Computed values

We ran hybrid DFT (HSE06) on a neutral Pd vacancy defect in rhombohedral Pd2AuSi4 (#166) (28-atom supercell) and found that its density of states within about 0.4 eV of the Fermi level is 0.274 states/eV per atom.